Relaxed structures from a DFT study of C2H6 adsorbed on GaN(0001), with OH on three in four of the top Ga atoms and H2O on the rest

They can include metastable forms and reference structures, such as a clean host or a free molecule. Learned potentials proposed many of the starting structures, and made any amorphous part.

A slab (C2Ga48H30N48O12), relaxed in r2SCAN+rVV10 with the first 57 atoms held:
140
Lattice="11.0056 0 0 -5.5028 9.5311 0 0 0 33" pbc="T T F"
H 1.828 0.011 5
H -0.904 1.588 5.001
H 1.827 3.166 5.001
H 7.331 3.188 5
H 4.599 4.765 5.001
H 7.33 6.343 5
H 1.828 6.365 5.001
H -0.904 7.942 5.001
H 1.827 9.52 5.001
N 7.339 0.003 6.021
N 4.586 1.588 5.954
N 10.085 1.588 6.021
N 1.836 3.18 6.021
N 7.339 3.174 6.02
N -0.917 4.766 5.954
N 4.582 4.765 6.021
N -3.667 6.357 6.02
N 1.836 6.351 6.021
N -0.921 7.942 6.021
N 4.586 7.942 5.954
N -3.667 9.528 6.02
Ga 3.708 0.068 6.604
Ga 0.917 1.588 6.64
Ga 6.341 1.589 6.604
Ga 3.708 3.109 6.604
Ga -1.795 3.245 6.604
Ga 0.839 4.766 6.604
Ga 6.42 4.765 6.64
Ga -1.795 6.286 6.604
Ga 3.708 6.422 6.604
Ga 0.917 7.942 6.64
Ga 6.342 7.943 6.604
Ga 3.708 9.463 6.603
N 3.668 0 8.56
N 9.171 0 8.56
N 0.917 1.589 8.56
N 6.42 1.589 8.56
N -1.834 3.177 8.56
N 3.668 3.177 8.56
N 0.917 4.766 8.56
N 6.42 4.766 8.56
N -1.834 6.354 8.56
N 3.668 6.354 8.56
N -4.586 7.943 8.56
N 0.917 7.943 8.56
Ga 1.834 0 9.198
Ga 7.337 0 9.198
Ga -0.917 1.589 9.198
Ga 4.586 1.589 9.198
Ga 1.834 3.177 9.198
Ga 7.337 3.177 9.198
Ga -0.917 4.766 9.198
Ga 4.586 4.766 9.198
Ga -3.668 6.354 9.198
Ga 1.834 6.354 9.198
Ga -0.917 7.943 9.198
Ga 4.586 7.943 9.198
N -0.912 1.602 11.132
N 1.836 3.173 11.143
N 7.336 3.163 11.145
N -0.917 4.775 11.142
N 4.586 4.769 11.142
N 7.339 6.341 11.133
N 1.828 6.356 11.141
N -0.913 7.941 11.144
N 4.585 7.955 11.135
N -3.666 9.525 11.131
N 4.59 1.591 11.154
N 1.824 9.528 11.15
Ga 9.168 0.021 11.771
Ga 0.918 1.576 11.779
Ga 6.419 1.583 11.826
Ga -1.831 3.19 11.792
Ga 3.671 3.178 11.785
Ga 0.913 4.764 11.787
Ga 6.427 4.753 11.782
Ga -1.837 6.358 11.803
Ga 3.664 6.369 11.764
Ga -4.579 7.932 11.767
Ga 0.914 7.938 11.816
Ga -1.835 9.528 11.791
N 9.179 0.04 13.705
N 0.93 1.566 13.711
N -1.828 3.202 13.727
N 6.419 4.735 13.716
N 0.921 4.754 13.734
N -1.853 6.359 13.747
N 3.675 6.388 13.709
N 6.424 7.919 13.7
N -1.843 9.529 13.724
N 6.414 1.57 13.802
N 3.669 3.198 13.752
N 0.916 7.921 13.767
Ga 1.823 3.162 14.304
Ga 4.596 4.792 14.282
Ga 4.598 7.981 14.265
Ga -0.901 1.622 14.364
Ga 4.56 1.579 14.393
Ga 7.358 3.167 14.401
Ga -0.917 4.78 14.403
Ga 1.848 6.336 14.388
Ga 7.319 6.338 14.383
Ga -0.935 7.946 14.4
Ga -3.669 9.508 14.372
Ga 1.857 9.504 14.403
O 4.217 1.664 16.206
O -0.635 1.796 16.173
O 1.885 2.86 16.225
O 7.644 3.317 16.214
O -0.702 5.082 16.201
O 4.59 5.072 16.198
O 2.184 6.095 16.187
O 6.97 6.231 16.2
O -1.007 8.175 16.218
O 4.671 8.226 16.187
O -3.957 9.37 16.193
O 2.249 9.352 16.198
H 2.715 2.3 16.404
H 3.712 5.529 16.415
H 5.4 5.644 16.397
H 3.846 8.743 16.427
H 5.528 8.739 16.386
H 1.057 2.364 16.47
H 7.408 5.427 16.525
H 4.301 0.78 16.596
H 9.551 2.092 16.596
H 1.439 5.639 16.605
H -0.952 7.309 16.648
H -3.313 8.751 16.569
H -1.223 4.469 16.73
H 1.571 8.855 16.674
H 6.933 2.95 16.753
H 6.77 1.228 18.149
H 5.176 3.214 18.165
H 5.283 0.844 19.01
C 6.169 1.484 19.026
C 5.781 2.957 19.038
H 6.662 3.603 19.045
H 6.752 1.217 19.909
H 5.193 3.206 19.924

A slab (C2Ga48H30N48O12), relaxed in r2SCAN+rVV10 with the first 57 atoms held:
140
Lattice="11.0056 0 0 -5.5028 9.5311 0 0 0 33" pbc="T T F"
H 1.828 0.011 5
H -0.904 1.588 5.001
H 1.827 3.166 5.001
H 7.331 3.188 5
H 4.599 4.765 5.001
H 7.33 6.343 5
H 1.828 6.365 5.001
H -0.904 7.942 5.001
H 1.827 9.52 5.001
N 7.339 0.003 6.021
N 4.586 1.588 5.954
N 10.085 1.588 6.021
N 1.836 3.18 6.021
N 7.339 3.174 6.02
N -0.917 4.766 5.954
N 4.582 4.765 6.021
N -3.667 6.357 6.02
N 1.836 6.351 6.021
N -0.921 7.942 6.021
N 4.586 7.942 5.954
N -3.667 9.528 6.02
Ga 3.708 0.068 6.604
Ga 0.917 1.588 6.64
Ga 6.341 1.589 6.604
Ga 3.708 3.109 6.604
Ga -1.795 3.245 6.604
Ga 0.839 4.766 6.604
Ga 6.42 4.765 6.64
Ga -1.795 6.286 6.604
Ga 3.708 6.422 6.604
Ga 0.917 7.942 6.64
Ga 6.342 7.943 6.604
Ga 3.708 9.463 6.603
N 3.668 0 8.56
N 9.171 0 8.56
N 0.917 1.589 8.56
N 6.42 1.589 8.56
N -1.834 3.177 8.56
N 3.668 3.177 8.56
N 0.917 4.766 8.56
N 6.42 4.766 8.56
N -1.834 6.354 8.56
N 3.668 6.354 8.56
N -4.586 7.943 8.56
N 0.917 7.943 8.56
Ga 1.834 0 9.198
Ga 7.337 0 9.198
Ga -0.917 1.589 9.198
Ga 4.586 1.589 9.198
Ga 1.834 3.177 9.198
Ga 7.337 3.177 9.198
Ga -0.917 4.766 9.198
Ga 4.586 4.766 9.198
Ga -3.668 6.354 9.198
Ga 1.834 6.354 9.198
Ga -0.917 7.943 9.198
Ga 4.586 7.943 9.198
N -0.912 1.601 11.132
N 1.836 3.173 11.143
N 7.336 3.163 11.145
N -0.916 4.774 11.141
N 4.586 4.769 11.142
N 7.338 6.34 11.133
N 1.828 6.357 11.142
N -0.913 7.942 11.145
N 4.585 7.955 11.135
N -3.666 9.525 11.13
N 4.59 1.591 11.154
N 1.823 9.528 11.151
Ga 9.168 0.021 11.771
Ga 0.919 1.576 11.778
Ga 6.418 1.583 11.827
Ga -1.831 3.19 11.791
Ga 3.671 3.178 11.786
Ga 0.913 4.765 11.787
Ga 6.427 4.753 11.782
Ga -1.838 6.357 11.801
Ga 3.664 6.368 11.765
Ga -4.579 7.932 11.767
Ga 0.914 7.938 11.817
Ga -1.835 9.528 11.79
N 9.179 0.04 13.706
N 0.931 1.566 13.71
N -1.828 3.201 13.725
N 6.419 4.734 13.716
N 0.921 4.755 13.734
N -1.854 6.358 13.742
N 3.676 6.388 13.711
N 6.424 7.92 13.699
N -1.843 9.53 13.723
N 6.413 1.571 13.804
N 3.669 3.198 13.753
N 0.916 7.922 13.77
Ga 1.823 3.163 14.304
Ga 4.597 4.792 14.285
Ga 4.599 7.981 14.266
Ga -0.9 1.622 14.363
Ga 4.559 1.579 14.396
Ga 7.359 3.167 14.401
Ga -0.918 4.781 14.401
Ga 1.848 6.336 14.39
Ga 7.319 6.338 14.381
Ga -0.938 7.944 14.396
Ga -3.669 9.508 14.372
Ga 1.858 9.505 14.406
O 4.207 1.661 16.209
O -0.628 1.799 16.171
O 1.875 2.867 16.224
O 7.648 3.329 16.213
O -0.706 5.083 16.199
O 4.59 5.068 16.202
O 2.184 6.1 16.189
O 6.969 6.229 16.198
O -1.034 8.156 16.213
O 4.676 8.231 16.187
O -3.955 9.366 16.193
O 2.257 9.374 16.201
H 2.703 2.306 16.407
H 3.713 5.526 16.418
H 5.398 5.644 16.397
H 5.538 8.739 16.382
H 3.856 8.755 16.427
H 1.042 2.375 16.464
H 7.393 5.415 16.518
H 4.268 0.773 16.593
H 9.567 2.12 16.59
H 1.439 5.644 16.609
H -0.976 7.286 16.634
H -3.313 8.743 16.565
H -1.259 4.497 16.727
H 1.585 8.889 16.695
H 6.99 2.879 16.756
H 7.32 1.468 18.323
H -0.044 9.284 18.299
H 5.735 2.257 18.436
C 6.433 1.589 18.949
C 5.783 0.239 19.222
H 0.972 9.091 19.725
H 4.903 0.342 19.859
H 6.743 2.079 19.873

A slab (C2Ga48H30N48O12), relaxed in r2SCAN+rVV10 with the first 57 atoms held:
140
Lattice="11.0056 0 0 -5.5028 9.5311 0 0 0 33" pbc="T T F"
H 1.828 0.011 5
H -0.904 1.588 5.001
H 1.827 3.166 5.001
H 7.331 3.188 5
H 4.599 4.765 5.001
H 7.33 6.343 5
H 1.828 6.365 5.001
H -0.904 7.942 5.001
H 1.827 9.52 5.001
N 7.339 0.003 6.021
N 4.586 1.588 5.954
N 10.085 1.588 6.021
N 1.836 3.18 6.021
N 7.339 3.174 6.02
N -0.917 4.766 5.954
N 4.582 4.765 6.021
N -3.667 6.357 6.02
N 1.836 6.351 6.021
N -0.921 7.942 6.021
N 4.586 7.942 5.954
N -3.667 9.528 6.02
Ga 3.708 0.068 6.604
Ga 0.917 1.588 6.64
Ga 6.341 1.589 6.604
Ga 3.708 3.109 6.604
Ga -1.795 3.245 6.604
Ga 0.839 4.766 6.604
Ga 6.42 4.765 6.64
Ga -1.795 6.286 6.604
Ga 3.708 6.422 6.604
Ga 0.917 7.942 6.64
Ga 6.342 7.943 6.604
Ga 3.708 9.463 6.603
N 3.668 0 8.56
N 9.171 0 8.56
N 0.917 1.589 8.56
N 6.42 1.589 8.56
N -1.834 3.177 8.56
N 3.668 3.177 8.56
N 0.917 4.766 8.56
N 6.42 4.766 8.56
N -1.834 6.354 8.56
N 3.668 6.354 8.56
N -4.586 7.943 8.56
N 0.917 7.943 8.56
Ga 1.834 0 9.198
Ga 7.337 0 9.198
Ga -0.917 1.589 9.198
Ga 4.586 1.589 9.198
Ga 1.834 3.177 9.198
Ga 7.337 3.177 9.198
Ga -0.917 4.766 9.198
Ga 4.586 4.766 9.198
Ga -3.668 6.354 9.198
Ga 1.834 6.354 9.198
Ga -0.917 7.943 9.198
Ga 4.586 7.943 9.198
N -0.913 1.602 11.133
N 1.836 3.173 11.143
N 7.335 3.163 11.144
N -0.917 4.775 11.141
N 4.586 4.769 11.142
N 7.339 6.341 11.133
N 1.828 6.356 11.141
N -0.913 7.942 11.145
N 4.585 7.955 11.136
N -3.667 9.525 11.131
N 1.824 9.528 11.15
N 4.589 1.591 11.154
Ga 9.168 0.021 11.771
Ga 0.919 1.576 11.778
Ga 6.418 1.582 11.825
Ga -1.832 3.191 11.792
Ga 3.671 3.178 11.786
Ga 0.913 4.764 11.788
Ga 6.427 4.753 11.782
Ga -1.837 6.358 11.803
Ga 3.664 6.368 11.764
Ga -4.579 7.932 11.767
Ga 0.913 7.938 11.816
Ga -1.836 9.528 11.792
N 9.178 0.041 13.707
N 0.931 1.567 13.71
N -1.831 3.203 13.726
N 6.419 4.736 13.715
N 0.92 4.753 13.736
N -1.852 6.359 13.746
N 3.674 6.387 13.709
N 6.423 7.92 13.7
N -1.845 9.529 13.726
N 6.412 1.57 13.799
N 3.671 3.197 13.752
N 0.916 7.921 13.767
Ga 1.825 3.162 14.304
Ga 4.597 4.792 14.284
Ga 4.597 7.981 14.264
Ga -0.901 1.625 14.36
Ga 4.561 1.578 14.395
Ga 7.355 3.166 14.4
Ga -0.919 4.78 14.404
Ga 1.847 6.336 14.389
Ga 7.32 6.338 14.382
Ga -0.936 7.945 14.399
Ga -3.671 9.508 14.374
Ga 1.856 9.505 14.403
O 4.229 1.658 16.212
O -0.616 1.814 16.163
O 1.897 2.861 16.224
O 7.619 3.304 16.216
O -0.721 5.087 16.203
O 4.596 5.071 16.2
O 2.184 6.102 16.188
O 6.971 6.236 16.199
O -1.01 8.168 16.217
O 4.667 8.22 16.186
O -3.962 9.368 16.196
O 2.239 9.361 16.201
H 2.73 2.305 16.406
H 3.722 5.53 16.42
H 5.407 5.643 16.395
H 3.846 8.737 16.433
H 5.526 8.729 16.387
H 1.07 2.364 16.469
H 7.413 5.438 16.532
H 4.289 0.766 16.59
H 9.577 2.083 16.613
H 1.438 5.649 16.608
H -0.967 7.3 16.645
H -3.323 8.743 16.571
H 6.929 2.874 16.735
H -1.207 4.445 16.732
H 1.561 8.863 16.674
H 8.343 1.258 18.253
H -0.239 0.516 18.439
H 9.32 2.458 19.11
C 8.935 1.436 19.153
C 10.067 0.423 19.272
H 4.181 8.931 19.275
H 8.257 1.381 20.007
H 10.632 0.563 20.196

A slab (C2Ga48H30N48O12), relaxed in r2SCAN+rVV10 with the first 57 atoms held:
140
Lattice="11.0056 0 0 -5.5028 9.5311 0 0 0 33" pbc="T T F"
H 1.828 0.011 5
H -0.904 1.588 5.001
H 1.827 3.166 5.001
H 7.331 3.188 5
H 4.599 4.765 5.001
H 7.33 6.343 5
H 1.828 6.365 5.001
H -0.904 7.942 5.001
H 1.827 9.52 5.001
N 7.339 0.003 6.021
N 4.586 1.588 5.954
N 10.085 1.588 6.021
N 1.836 3.18 6.021
N 7.339 3.174 6.02
N -0.917 4.766 5.954
N 4.582 4.765 6.021
N -3.667 6.357 6.02
N 1.836 6.351 6.021
N -0.921 7.942 6.021
N 4.586 7.942 5.954
N -3.667 9.528 6.02
Ga 3.708 0.068 6.604
Ga 0.917 1.588 6.64
Ga 6.341 1.589 6.604
Ga 3.708 3.109 6.604
Ga -1.795 3.245 6.604
Ga 0.839 4.766 6.604
Ga 6.42 4.765 6.64
Ga -1.795 6.286 6.604
Ga 3.708 6.422 6.604
Ga 0.917 7.942 6.64
Ga 6.342 7.943 6.604
Ga 3.708 9.463 6.603
N 3.668 0 8.56
N 9.171 0 8.56
N 0.917 1.589 8.56
N 6.42 1.589 8.56
N -1.834 3.177 8.56
N 3.668 3.177 8.56
N 0.917 4.766 8.56
N 6.42 4.766 8.56
N -1.834 6.354 8.56
N 3.668 6.354 8.56
N -4.586 7.943 8.56
N 0.917 7.943 8.56
Ga 1.834 0 9.198
Ga 7.337 0 9.198
Ga -0.917 1.589 9.198
Ga 4.586 1.589 9.198
Ga 1.834 3.177 9.198
Ga 7.337 3.177 9.198
Ga -0.917 4.766 9.198
Ga 4.586 4.766 9.198
Ga -3.668 6.354 9.198
Ga 1.834 6.354 9.198
Ga -0.917 7.943 9.198
Ga 4.586 7.943 9.198
N -0.913 1.603 11.133
N 1.836 3.173 11.143
N 7.336 3.163 11.143
N -0.916 4.775 11.142
N 4.587 4.769 11.142
N 7.34 6.341 11.134
N 1.828 6.356 11.142
N -0.912 7.942 11.145
N 4.585 7.955 11.136
N -3.667 9.526 11.132
N 1.824 9.527 11.149
N 4.589 1.591 11.153
Ga 9.168 0.022 11.772
Ga 0.917 1.577 11.78
Ga 6.418 1.581 11.823
Ga -1.833 3.191 11.792
Ga 3.672 3.178 11.784
Ga 0.913 4.764 11.789
Ga 6.428 4.753 11.782
Ga -1.836 6.358 11.803
Ga 3.664 6.368 11.764
Ga -4.579 7.931 11.768
Ga 0.914 7.938 11.818
Ga -1.835 9.528 11.79
N 9.18 0.041 13.707
N 0.928 1.569 13.713
N -1.833 3.205 13.726
N 6.421 4.736 13.715
N 0.921 4.752 13.737
N -1.849 6.361 13.748
N 3.676 6.387 13.709
N 6.425 7.918 13.701
N -1.845 9.53 13.724
N 6.412 1.567 13.793
N 3.672 3.197 13.752
N 0.917 7.921 13.77
Ga 1.826 3.161 14.304
Ga 4.599 4.792 14.283
Ga 4.598 7.98 14.263
Ga -0.904 1.627 14.365
Ga 4.564 1.578 14.39
Ga 7.353 3.163 14.402
Ga -0.921 4.78 14.405
Ga 1.848 6.335 14.391
Ga 7.324 6.336 14.382
Ga -0.935 7.948 14.401
Ga -3.671 9.508 14.369
Ga 1.858 9.506 14.405
O 4.239 1.659 16.211
O -0.658 1.84 16.173
O 1.926 2.854 16.226
O 7.586 3.256 16.22
O -0.753 5.108 16.203
O 4.614 5.066 16.2
O 2.198 6.108 16.187
O 6.977 6.239 16.2
O -1.016 8.18 16.218
O 4.656 8.225 16.186
O -3.968 9.396 16.189
O 2.25 9.367 16.202
H 2.776 2.308 16.394
H 3.749 5.534 16.426
H 5.437 5.626 16.393
H 3.824 8.737 16.425
H 5.503 8.745 16.389
H 1.124 2.338 16.49
H 4.288 0.764 16.585
H 9.501 2.061 16.589
H 7.468 5.481 16.556
H 1.446 5.676 16.617
H -3.336 8.777 16.583
H 6.877 2.823 16.708
H -1.017 4.348 16.731
H -0.986 7.317 16.656
H 1.571 8.88 16.685
H -0.013 0.445 18.385
H 6.509 7.642 18.422
C -4.448 8.311 19.283
H -3.472 8.802 19.264
H 4.452 8.844 19.252
C 5.428 9.333 19.265
H -0.042 0.445 20.146
H 6.521 7.692 20.182
